First-principles data

| Compound | System | Method | Remark | Result |
|---|---|---|---|---|
| bare Mo(110) | reaction C4H11OSi* + H2 → SiMe3(OMe) + H* at a full inhibitor layer of methoxytrimethylsilane (bound by SiMe3(OMe) → SiC4H11O* + ½ H2; 2.6 per nm²), 1.54 nm² cell, gas at 10 Pa | transition-state theory on optB88-vdW//r2SCAN+rVV10 | r2SCAN+rVV10 missed its lab check on layers' densities and losses | Arrhenius activation energy of desorption of the gaseous product (250 °C) 0.87 eV; log10 of the rate constant of desorption of the gaseous product in s⁻¹ (250 °C) 9.7 |
| lone Zn atom on a substrate-free pristine 1T-HfSe<sub>2</sub> single layer | - | r2SCAN+rVV10 | this method missed its lab check; may not be converged | energy relative to the free atom (at the transition state for passing through) 2.45 eV; energy relative to bulk Zn (at the transition state for passing through) 4.13 eV |